| formula | space group | theory | volume [Å³/atom] |
|---|---|---|---|
| CsK2Br3 | P-3m1 | r2SCAN+rVV10 | 38.6 |